Within DFT (PBEsol), Sr2HgO2Cl2 [C2/m] (+0.5% biaxial strain in the (001) plane) is found to have an εs of 14.3.
Within r2SCAN meta-GGA, BeSe [#136] (uniaxially strained by +2% along [001]) is found to have a softest optical mode frequency at q = 0 (negative if unstable) of 41.09 cm^-1, a mean phonon thermal conductivity κph at a temperature of 300 K of 37.73 W/(m K), a basal-plane (⊥ c) lattice thermal conductivity at room temperature of 30.75 W/(m K), a lattice thermal conductivity parallel to c (300 K) of 51.68 W/(m K) and an average κL at room temperature (isotopically pure) of 48.69 W/(m K).
Zr2TaVN4 [P3m1] was studied in DFT (PBEsol), where its V/N equals 10.6 Å^3/atom.
Within BEEF-vdW, Ca₂SeH₂ [#164] (remark: without LO-TO splitting) is found to have a maximum zone-center phonon frequency (no LO-TO splitting) of 944 cm^-1.